Within LDA, $\mathrm{C_{N}}$ in CaN$_{2}$ (calcium diazenide) (space group I4/mmm) (1/16 substitution) is found to have a DOS within ~0.4 eV of E$_{F}$ of 0.446 states/eV per atom. Within PBEsol+U, RuNbO$_{4}$ (space group F222) (remark: doubtful) is found to have a DOS within ~0.4 eV of E$_{F}$ of 0.486 states/eV per atom and a spin polarization near E$_{F}$ of -10.02 %. $\mathrm{As_{Sn}}$ (next to 2 Ge and 2 Sn) in Sn$_{2}$GeSi (space group Pmm2) (6.25% As substitution) was studied in PBE (remark: doubtful), where its DOS within ~0.4 eV of E$_{F}$ equals 0.158 states/eV per atom. A neutral N interstitial in TaTi3Si4 (space group Pmmm) (32-atom cell) was studied in r2SCAN, where its DOS within ~0.4 eV of E$_{F}$ equals 0.524 states/eV per atom. Within revPBE, $\mathrm{B_{C}}$ (site 3 of 3) in ZrTa$_{4}$C$_{5}$ (space group R$\bar{3}$m) (20% B substitution) is found to have a DOS within ~0.4 eV of E$_{F}$ of 0.297 states/eV per atom. A neutral C vacancy in Ge5Si2C (space group P3m1) (32-atom cell) was studied in PBEsol, where its DOS within ~0.4 eV of E$_{F}$ equals 0.186 states/eV per atom. Within PBEsol, $\mathrm{Al_{Fe}}$ in Fe$_{2}$CoPd (space group P4/mmm) (1/16 substitution) is found to have a DOS within ~0.4 eV of E$_{F}$ of 0.813 states/eV per atom, a spin polarization near E$_{F}$ of -53.40 %, a net spin magnetization integrated over the cell of 56.88 μ_B and a maximum local spin moment of 2.800 μ_B. Within LDA, $\mathrm{S_{P}}$ (next to 3 Zn and 6 Zr) in ZrZnP (space group P31m) (1/9 substitution) is found to have a DOS within ~0.4 eV of E$_{F}$ of 0.584 states/eV per atom. Within PBE, NaPt$_{3}$B (space group P6/mmm) is found to have a DOS within ~0.4 eV of E$_{F}$ of 0.295 states/eV per atom. Within PBEsol, $\mathrm{Th_{Co}}^{×}$ in ThCoSi$_{3}$ (space group I4mm) (25-atom host supercell) is found to have a DOS within ~0.4 eV of E$_{F}$ of 0.557 states/eV per atom. NbSnS$_{2}$ (space group P6$_{3}$/mmc) was studied in PBE, where its DOS within ~0.4 eV of E$_{F}$ equals 0.349 states/eV per atom. $\mathrm{Cu_{i}}^{×}$ in Cd$_{3}$SeTe$_{2}$ (space group C2) (24-atom host supercell) was studied in r2SCAN, where its DOS within ~0.4 eV of E$_{F}$ equals 0.160 states/eV per atom. Sc$_{2}$PBrCl$_{2}$ (space group P4/mmm) was studied in PBE (remark: doubtful), where its DOS within ~0.4 eV of E$_{F}$ equals 0.326 states/eV per atom. Within r2SCAN, $\mathrm{Br_{Te}}$ (site 4 of 5) in Ge$_{2}$BiGaTe$_{5}$ (space group P3m1) (20% Br substitution) is found to have a DOS within ~0.4 eV of E$_{F}$ of 0.269 states/eV per atom. Zr$_{3}$CN (space group R3c) was studied in LDA, where its DOS within ~0.4 eV of E$_{F}$ equals 0.626 states/eV per atom. Within LDA, Sb substituting for Se in TiMoSe2Te2 (space group P-6m2) (under -0.8% of biaxial strain in the (0001) plane (on the ordered crystal's own axes), 1 in 8) (remark: doubtful: the average over energy may be far from the value at the Fermi level itself, and can even change the other way) is found to have a DOS within ~0.4 eV of E$_{F}$ of 0.656 states/eV per atom. Within rVV10, CuBrI (space group P$\bar{4}$m2) (remark: doubtful) is found to have a DOS within ~0.4 eV of E$_{F}$ of 0.935 states/eV per atom. Within r²SCAN+rVV10, MoOSe (space group P213) (remark: doubtful: the average over energy may be far from the value at the Fermi level itself, and can even change the other way) is found to have a DOS within ~0.4 eV of E$_{F}$ of 0.817 states/eV per atom. HfTaNb$_{4}$N$_{6}$ (space group Amm2) was studied in r2SCAN, where its DOS within ~0.4 eV of E$_{F}$ equals 0.264 states/eV per atom. Within PBEsol, $\mathrm{Pt_{Rh}}$ (next to 6 Al and 3 Th) in ThRhAl (space group P31m) (1/9 substitution) is found to have a DOS within ~0.4 eV of E$_{F}$ of 0.625 states/eV per atom. Within r2SCAN, W$_{2}$Mo$_{2}$SeTe$_{7}$ (space group Pm) is found to have a DOS within ~0.4 eV of E$_{F}$ of 0.246 states/eV per atom. Within r²SCAN+rVV10, ZrTi$_{3}$N$_{4}$ (space group C2/m) is found to have a DOS within ~0.4 eV of E$_{F}$ of 0.388 states/eV per atom. Within LDA, $\mathrm{Sb_{As}}^{×}$ (next to 3 In and 3 Sb) in SbIn$_{2}$As$_{3}$ (space group P$\bar{6}$m2) (24-atom host supercell) is found to have a DOS within ~0.4 eV of E$_{F}$ of 0.403 states/eV per atom. $\mathrm{Cl_{C}}$ in HfTaC$_{2}$ (space group R$\bar{3}$m) (1/14 substitution) was studied in PBEsol, where its DOS within ~0.4 eV of E$_{F}$ equals 0.254 states/eV per atom.